formula & space group & theory & g(E_F) [per eV per atom] \\
\hline
Tl₄MnI₇ & P2₁/m & r2SCAN+U+rVV10 & 0.26 \\
Hf₆MoPt & I4/mmm & DFT (r2SCAN) & 1.04 \\
SrCu₄In₂ & I4/mcm & DFT (r2SCAN) & 0.45 \\
Sc₄MgIr₃ & R3̄m & DFT (r2SCAN) & 0.32 \\
Sc₃HfBi₄ & Cmmm & r2SCAN+rVV10 & 0.33 \\
CoAlSi & P2₁/m & DFT (r2SCAN) & 0.49 \\
Mg14TiZn & P-6m2 & DFT (r2SCAN) & 0.44 \\
Sc15C19 & P4/mnc & DFT (r2SCAN) & 0.27 \\
Au4Zn2Sn3 & C2/m & DFT (r2SCAN) & 0.33 \\
Mg₄Rh₅In & P4/mmm & DFT (r2SCAN) & 0.41 \\
Zr₆CuSn₂ & P6̄2m & DFT (r2SCAN) & 0.86 \\
EuCo₂(AsO₄)₂ & R3̄ & r2SCAN+U & 0.12 \\
Ca4Ga2N & I41/amd & DFT (r2SCAN) & 0.29 \\
Ta₅Nb₄Rh & P4/mmm & DFT (r2SCAN) & 1.09 \\
Ca₂Au₄ZnGe₃ & P4̄m2 & DFT (r2SCAN) & 0.39 \\
Sr2Mo2O5N & Pmmm & r2SCAN+U & 0.20 \\
Mg3In4Ga2 & C2/c & DFT (r2SCAN) & 0.38 \\
La₈Ga₂Ge & C2/m & DFT (r2SCAN) & 0.93 \\
AcThTe₆ & Amm2 & r2SCAN+rVV10 & 0.21 \\
Ag₇Te₃S & Cm & DFT (r2SCAN) & 0.38 \\
Na5CeO5 & C2/m & DFT (r2SCAN) & 0.50 \\
SrPd₂Si₂ & I4/mmm & DFT (r2SCAN) & 0.54 \\
Sr₂AuGeSi₂ & Fmmm & DFT (r2SCAN) & 0.11 \\
Bi₃PtO₇ & C222₁ & DFT (r2SCAN) & 0.30 \\